Calculated properties

* Co₄Ni [No. 87]: MEAM (force field) volume 11 Å³ per atom
* Ba₂SrSi₃O₉ [No. 166]: DFT (PBEsol) volume 11 Å³ per atom
* B₅N₄As [No. 119]: GFN1-xTB (tight binding) volume 7 Å³ per atom
* Y2O2Se [I4/mmm]: hybrid DFT (HSE06) volume 18 Å³ per atom